Calculated properties

HISS gives an O vacancy near the interface of orthorhombic Hf0.5Zr0.5O2(100) on amorphous SiO2 (1.8 Å into the orthorhombic Hf0.5Zr0.5O2 from interface 1, at a site bonded to 2 Hf + 1 Zr) (remark: one site in one model; one charge is only metastable; the defect moves or rebonds away from this site; the same calculation in HSE06 missed its lab check) a transition level above valence band of orthorhombic Hf0.5Zr0.5O2 (+2/+1) of 6.71 eV.